First-principles data

We ran r2SCAN on ZrC (space group Fm-3m) (in shear on (111) along [11-2], other stresses relaxed) and found that its frequency of the softest non-translational phonon mode in a small supercell under 14% shear strain (negative values denote imaginary modes) is 2.63 THz. We ran r2SCAN on NiAl3 (space group Pnma) (cementite-type structure, axes c < a < b, in shear on (010) along [001], other stresses relaxed) and found that its lowest zone-center optical phonon frequency at 14% shear strain (negative if imaginary) is 2.42 THz.